According to scalar-relativistic r²SCAN, an isolated neutral P–Hf atom pair (lowest-energy state found, ratio of the interatomic potential to the unscreened nuclear repulsion) (remark: not checked against measurements) has a screening function at an interatomic distance of 0.25 Å of 0.162, a screening function at an interatomic distance of 0.3 Å of 0.123, a screening function at an interatomic distance of 0.35 Å of 0.0961, a screening function at an interatomic distance of 0.4 Å of 0.0763, a screening function at an interatomic distance of 0.45 Å of 0.0610 and a screening function at an interatomic distance of 0.5 Å of 0.0488.

According to r2SCAN meta-GGA, tetragonal (P42/nmc) HfO2 with Ba on 3.12% of the cation sites and compensating vacancies on 1.56% of the O sites (clamped to the polar phase's (111) plane at 0% biaxial strain, in its own lowest orientation, one quasi-random Hf31BaO63 cell) (remark: the same calculation in r2SCAN+rVV10 missed its lab check; the tetragonal cell is distorted, and is tetragonal only on average) has a mean static dielectric constant at fixed strain of 30.8, a static permittivity normal to the film at fixed strain, with its fourfold axis at about 55° to the film's normal of 30.1, a smallest principal static relative permittivity, strain-clamped of 26.3, an intermediate principal low-frequency dielectric constant at constant strain, ionic plus electronic of 29.3 and a maximum principal value of the clamped static dielectric tensor (constant strain) of 36.7.

At the r²SCAN+rVV10 with HSE06 band edges level, substitutional aluminum on the tungsten site (Al(W)) in 2H-WS2 [P6_3/mmc, #194] (remark: a lower state may be missing; the carriers may be the host's own; this method missed its lab check) shows an E(-1/0) - E_VBM of 0.37 eV, an E_CBM - E(-1/0) of 1.21 eV, an E(-2/-1) - E_VBM of 0.97 eV and an E_CBM - E(-2/-1) of 0.61 eV.

At the PBEsol ΔSCF on HSE06 geometries level, an Al atom (bonded to 3 O at 1.81 to 1.86 Å and 1 Hf at 2.99 Å; 1.6 Å from the defect's centre; 0.2 Å into the amorphous HfO2 from the interface) at an O vacancy (charge -1; spin moment 1 μB; 1.7 Å into the amorphous HfO2 from the interface) in a stack of a-HfO2 on a-Al2O3 (remark: atoms' shifts narrowly missed their lab check; one small model of the interface; includes a wider rearrangement of the stack; the frozen core made Al's shifts 12% off in test molecules) shows an initial-state Al 2p binding energy shift relative to the same atom in the defect-free structure of -0.94 eV and a core-hole screening contribution to the Al 2p shift with respect to the same atom in the absence of the defect of -0.72 eV.

According to r²SCAN with HSE06 band edges, substitutional tantalum on the boron site (Ta(B)) in cubic BAs (under the most favourable growth conditions for the dopant, Δμ_Ta = -1.83 eV and Δμ_B = -0.24 eV relative to the elemental phases) (remark: the defect may not keep this charge in a larger cell; an unsure finite-size correction; not checked against measurements) has an energy of formation for net charge -3 with the electron chemical potential at the VBM of 12.49 eV.

According to r²SCAN+rVV10, a C atom (bonded to 2 H, C and Ga; one of 2 alike) of intact adsorbed GaEt3 on bare non-crystalline InGaZnO4 (adsorbed at an areal density of 0.86/nm²) (remark: one small patch, and a learned potential made the glass; partly dissociated, with a bond stretched by over 18%; at best metastable, as a reacted form is lower) has a min. C-H bond distance of 1.09 Å, a longest C-H bond distance of 1.10 Å, a C–C bond length of 1.53 Å, a C–Ga bond length of 1.95 Å and a z − z(top heavy atom of the adsorbate-free surface) of 1.1 Å.

At the B2GP-PLYP-D3(BJ)//ωB97X-D3(BJ) level, dissociative electron ionisation of an isolated CF3CH=CHF molecule into F⁺, neutral CHFCHCF2 and 2 outgoing electrons (parent molecule: (E)-1,3,3,3-tetrafluoropropene) (remark: this method's mean absolute error is over its lab check's limit) shows a thermodynamic threshold (T = 0 K) of 22.29 eV.

At the ωB97M-V//ωB97X-D3(BJ) level, gaseous SiH(NHtBu) (name: (tert-butylamido)hydridosilicon) (remark: more diffuse functions might bind the anion more; the ion is at best metastable) shows a Si 3p AO contribution to the excess-electron MO (optimized anion) of 83 %, a N 2p AO contribution to the excess-electron MO (optimized anion) of 9 %, a proportion of the added electron's orbital lying outside the occupied shells of the free atoms at the optimized anion geometry of 6 % and an excess-electron orbital RMS radius (optimised anion) of 2.4 Å.

At the HSE06 hybrid DFT level, oxygen vacancy (V_O) in the vicinity of the Al2O3/Ge(001) interface (interface 2 (bottom Ge(001) face against a-Al2O3), d = 3.4 Å into the Al2O3, site bonded to 3 Al atoms) (remark: one site in one model) shows a total spin magnetisation in charge state 0 of 0.00 μB and a shortest distance between Al atoms on opposite sides of the vacancy, charge state 0 of 2.73 Å.

At the harmonic transition-state theory on RPBE//rev-vdW-DF2 level, the surface reaction CNH2_ads → NH2_ads + C_ads over Mo(321) shows a log10(k1/s⁻¹), forward step, T = 200 °C of 5.6, a log10(k1/s⁻¹), forward step, T = 300 °C of 7.0, a log10(k1/s⁻¹), forward step, T = 400 °C of 8.0 and a base-10 logarithm of the per-site reverse rate constant in s⁻¹ at 300 °C and unit coverages of -3.9.

At the ωB97X-D3(BJ) level, the gas-phase reaction Ru(dmbd)(CO)2 + Si(OH)(NH2)3 → RuH(OSi(NH2)3)(dmbd)(CO)2 (second reactant: a molecular model of a silanol on nitride; surface modeled: silicon nitride; dmbd: 2,3-dimethylbutadiene) shows a molar activation entropy from infinitely separated reactants along the singlet reaction path at 1 bar and 298 K of -204.1 J/(mol K) and a ZPE contribution to ΔH‡ relative to the separated reactants on the singlet surface of -6.6 kJ mol⁻¹.

At the r²SCAN+rVV10 level, the reaction O-[C3H9Si]* + AlMe3 → O-AlMe2* + [C3H9Si]Me (AlMe3 = trimethylaluminium) at a full inhibitor layer of (dimethylamino)trimethylsilane (bound by SiMe3(NMe2) + H* → SiC3H9* + C2H7N; 2.7 per nm²) on amorphous Al2O3 with 7.2 OH per 100 Å² of surface (A = 1.11 nm² per cell) (remark: one patch of a glass that a learned potential made; the slab has a lower form) shows a transition-state Si–C distance (reacting atoms) of 2.05 Å, a transition-state Al–O distance (reacting atoms) of 1.76 Å, a transition-state Si–O distance (reacting atoms) of 2.02 Å and a transition-state Al–C distance (reacting atoms) of 2.24 Å.

According to transition-state theory on ωB97M-V//r²SCAN+rVV10, the reaction O-Si(nPr)Cl2* + H → O-Si(nPr)Cl* + HCl (ligand's removal by a hydrogen atom; following O-H* + Si(nPr)Cl3 → O-Si(nPr)Cl2* + HCl; the grafted Si is bonded to one O of the surface) on SiO2(101) surface (α-cristobalite) bearing 4.9 OH/nm² as single silanols (A = 1.63 nm² per surface cell) (remark: not checked against measurements) has a log10 of the rate in s⁻¹ per unoccupied site for gas-phase reactant at 1 Torr crossing the barrier at 100 °C of -8.4, a log10 of the rate in s⁻¹ per unoccupied site for gas-phase reactant at 1 Torr crossing the barrier at 200 °C of -5.5, a log10 of the rate in s⁻¹ per unoccupied site for gas-phase reactant at 1 Torr crossing the barrier at 300 °C of -3.6 and a log10 of the rate in s⁻¹ per unoccupied site for gas-phase reactant at 1 Torr crossing the barrier at 400 °C of -2.2.

According to RPBE//rev-vdW-DF2, cuprite Cu2O (remark: on a k-mesh that can miss the band edges) has a calculated band gap of 0.52 eV. In experiments on it, the band gap is 2.17 eV (0 K).

At the r2SCAN meta-GGA level, the silicon interstitial (Si(i)) in Zr [P6_3/mmc, #194] (remark: not checked against measurements) shows a solution energy of Si relative to bulk Si of 0.22 eV.

At the harmonic transition-state theory on optB88-vdW//rev-vdW-DF2 level, the reaction Ru(CH3)Cl(CO)3* → RuCl(CO)3* + CH3* on Al-terminated RuAl(100) (remark: the same calculation in rev-vdW-DF2 missed its lab check on barriers; no saddle, as the path falls straight to the products) shows a log10(k1/s⁻¹), forward step, T = 200 °C of 10.0, a log10(k1/s⁻¹), forward step, T = 300 °C of 10.6, a log10(k1/s⁻¹), forward step, T = 400 °C of 11.0 and a base-10 logarithm of the per-site reverse rate constant in s⁻¹ at 300 °C and unit coverages of 2.4.

At the dielectric-dependent range-separated hybrid r²SCAN level, O_Se in free-standing monolayer penta-PdSe2 (remark: such values missed their lab check) shows an E(-1/0) - E_VBM of 2.56 eV, an E_CBM - E(-1/0) of 0.24 eV and an ε(0/-1) − E_vac of -3.74 eV.

At the DD-RSH-CAM level, substitutional selenium on the oxygen site (Se(O)) in MgO shows a zero-phonon line (ZPL) for electron capture at q = +1 of 6.37 eV, a relaxation energy E_rel (electron capture, initial charge +1) of 1.14 eV, a ⟨ħω⟩ (e⁻ capture, initial q = +1) of 72 meV, a lower limit of the Huang-Rhys parameter for electron capture at q = +1 of 15.7, a classical nonradiative multiphonon (NMP) barrier for electron capture in charge state +1 of 6.04 eV and a luminescence band maximum for radiative capture of an electron by the defect with charge +1 of 5.24 eV.

At the CCSD(T)//ωB97X-D3(BJ) level, the gas-phase dissociative electron attachment e⁻ + TaEtCl → TaEt⁻ + Cl (remark: not checked against measurements; a ground state's spin is unsure; spin-contaminated) shows a thermodynamic threshold (T = 0 K) of 4.53 eV.

According to PBEsol on HSE06 geometries, the vacancy-hydrogen pair (V(As)–H(i)) in GaAs (charge +1, spin 1/2, about Cs symmetry, nucleus: Ga with 4 As at 2.45 to 2.47 Å, 4.09 Å from the atom with the most spin, mean of 2 alike) (remark: this charge is never the stable one) has a site spin magnetisation (Voronoi-cell integration) of 0.018 electrons.

According to r²SCAN+rVV10, the reaction Si-H + HBr → Si-Br + H2 of one molecule with one Si-H bond in hydrogenated amorphous silicon carbonitride (a-SiCN:H, 39 at.% H, Si36N22C28H54 cell) (at one 1.5 Å bond picked for a low transition state, with the attacked Si bonded to 1 H, 1 N and 2 C, and the leaving H to 1 Si, in the product) (remark: the glass is a bond-switching model) has an atoms-in-molecules (AIM) charge on the Si undergoing attack of 2.82 e and a Bader charge of the bromine from the molecule of -0.71 e.

At the PBEsol + Boltzmann transport with a constant mean free path level, Nb5Si3 [I4/mcm, #140] (r2SCAN-optimized geometry) (remark: the same calculation in r2SCAN missed its lab check) shows an apparent carrier density 1/(e·abs(⟨RH⟩)) at 295 K of 1.34 ×10²² cm⁻³ and a Hall mobility μH at 295 K per nanometer of mean free path of 2.61 cm²/(V s).

At the PBEsol ΔSCF on r²SCAN geometries level, F on O's site next to Mg on Hf's site in HfZrO4 [Pc] (polar orthorhombic phase, Hf and Zr in alternate (001) planes, charge -1, on the O site with 2 Hf at 2.04 to 2.13 Å and 1 Zr at 2.17 Å, atom: Mg with 1 F at 2.09 Å and 6 O at 2.10 to 2.50 Å, part of the defect) (remark: such values missed their lab check, which had only other elements; the frozen core may make Mg's shifts 10 to 20% too large) shows a Mg 2p core-level binding energy shift relative to substitutional Mg on the Hf site in charge state -2 of 0.36 eV.

At the r2SCAN meta-GGA level, non-polar orthorhombic (Pbcn) HfO2 with Ti on 6.25% of the cation sites (stress-free, one quasi-random Hf30Ti2O64 cell) (remark: not checked against measurements) shows a minimum pseudocubic lattice parameter of 4.885 Å, an intermediate pseudocubic lattice parameter of 5.199 Å and a longest edge of the pseudocubic cell of 5.725 Å.